Calculated properties

We ran r²SCAN on Pt7Sn [No. 225] and found that its volume per atom is 15.8 Å³ per atom.
We ran WC on TiW2Mn [No. 129] and found that its volume per atom is 14.3 Å³ per atom.